DFT results

| compound | case | method | remark | result |
|---|---|---|---|---|
| a-Al<sub>2</sub>O<sub>3</sub> slab with 7.2 surface OH per nm² | reaction [C4H4N]* + MoCl5 → Cl* + [C4H4N]MoCl4 at a full inhibitor layer of pyrrole (bound by pyrrole + OH* → C4H4N* + H2O; 2.7 per nm²), less one molecule per cell,, 1.11 nm² slab cell, gas phase at 10 Pa | transition-state theory on rev-vdW-DF2//r²SCAN+rVV10 | not checked against measurements; in the adsorbed product the ligand only bridges to the surface; one patch of a glass that a learned potential made; the slab has a lower form; with estimated vibrations | Arrhenius-form activation energy for release of the gaseous product from the surface at 400 °C 0.87 eV; log10 of the rate coefficient for desorption of the gaseous product in s⁻¹ at 400 °C 12.0 |
| amorphous Si3N4 with 4.3 NH2 and 4.3 NH per nm² | reaction NH2* + CF3COOH → O2CCF3* + NH3, 1.16 nm² cell, gas at 10 Pa | transition-state theory on r²SCAN+rVV10 | not checked against measurements; its edge-sharing tetrahedra may be unusually reactive; one patch of a glass that a learned potential made; the slab has a lower form | Arrhenius-form activation energy for release of the gaseous product from the surface at 250 °C 0.39 eV; base-10 logarithm of the Arrhenius A factor for release of the gaseous product from the surface, in s⁻¹, at 250 °C 15.0; log10 of the rate coefficient for desorption of the gaseous product in s⁻¹ at 250 °C 11.2 |
| H/O/TiN(111) with a full O layer on the next-layer N sites and an H:O ratio of 1:3, H sitting on O | reaction Ru(tmm)(CO)3 → Ru(tmm)(CO)2* + CO (Ru(tmm)(CO)3 = tricarbonyl(trimethylenemethane)ruthenium), 0.93 nm² slab cell, gas phase at 10 Pa | transition-state theory on r²SCAN+rVV10 | not checked against measurements; with estimated vibrations | Arrhenius-form activation energy for release of the gaseous product from the surface at 250 °C 0.23 eV; base-10 logarithm of the Arrhenius A factor for release of the gaseous product from the surface, in s⁻¹, at 250 °C 13.8; log10 of the rate coefficient for desorption of the gaseous product in s⁻¹ at 250 °C 11.5 |
| methylated amorphous SiO<sub>2</sub> with 2.8 Si-CH<sub>3</sub>/nm² and 1.4 OH/nm² (model of SiOCH) | reaction O-H* + SiMe3(NMe2) → O-SiMe3* + HNMe2 (SiMe3(NMe2) = (dimethylamino)trimethylsilane), 1.45 nm² slab cell, gas phase at 10 Pa | transition-state theory on ωB97M-V//r²SCAN+rVV10 | not checked against measurements; one patch of a glass that a learned potential made; the slab may have a lower form | Arrhenius-form activation energy for release of the gaseous product from the surface at 250 °C 0.34 eV; log10 of the rate coefficient for desorption of the gaseous product in s⁻¹ at 250 °C 12.4 |
| a-HfO<sub>2</sub> slab with 6.7 surface OH per nm² | reaction [C6H6N]* + HfI4 → I* + [C6H6N]HfI3 at a full inhibitor layer of aniline (bound by aniline + OH* → C6H6N* + H2O; 4.2 per nm²), 1.19 nm² slab cell, gas phase at 10 Pa | transition-state theory on ωB97M-V//r²SCAN+rVV10 | not checked against measurements; one patch of a glass that a learned potential made; with estimated vibrations | Arrhenius-form activation energy for release of the gaseous product from the surface at 250 °C 1.00 eV; log10 of the rate coefficient for desorption of the gaseous product in s⁻¹ at 250 °C 10.0 |